Computed values

crystal & space group & system & method & computed band gap [eV] \\
\hline
CoLuPO & P4/nmm & (001) biaxial strain, ε = -1.5% & r²SCAN+rVV10 & 0.00 \\